Calculated properties

Formula & Symmetry & Case & Method & Result & expt. \\
\hline
BaYIn$_{2}$ & P4/mmm, no. 123 & (1 1 0) face, d$_{slab}$ = 8.3 Å & PET-OMat-S (machine-learned potential) & specific surface energy 0.47 J m⁻² & - \\
YTiO$_{3}$ & R3c, no. 161 & - & MACE-MPA-0 (machine-learned potential) & K$_{0}$ 150 GPa & YTiO3 (GdFeO3-type perovskite, Pnma): bulk modulus = 163 GPa (isothermal, from high-pressure compression) \\
VNbO$_{4}$ & Pmma, no. 51 & - & HISS & maximum site-projected spin moment 1.318 μ_B & - \\
ScPt$_{2}$In & P4/mmm, no. 123 & (1 1 0) face, d$_{slab}$ = 21.9 Å & PBEsol & D(E) averaged from about 0.2 eV below to about 0.2 eV above E$_{F}$ 0.405 states/eV per atom & - \\